{"compound": "tetragonal CaGaPt2Si", "space_group": "I4mm", "method": "GGA-PBEsol", "volume per atom [Å^3/atom]": 17.5}
{"compound": "CoCu2", "space_group": "P-3m1", "method": "HISS", "volume per atom [Å^3/atom]": 12.4}